Calculated properties

[r²SCAN] hafnon (HfSiO₄), Si-site P next to O-site N, charge state 0 (remark: such values missed their lab check, which had only other elements; the frozen core may make Hf's shifts 10 to 20% too large): Hf 4f binding energy shift relative to defect-free bulk in the initial-state approximation (single atom 2.5 Å from the defect centre) = -0.21 eV, Hf 4f binding energy shift relative to defect-free bulk in the initial-state approximation (single atom 2.8 Å from the defect centre) = -0.34 eV, Hf 4f binding energy shift relative to defect-free bulk in the initial-state approximation (single atom 3.6 Å from the defect centre) = 0.11 eV, Hf 4f binding-energy shift from the defect-free crystal in the initial-state approximation (average of 2 atoms 3.9 Å from the defect center) = 0.15 eV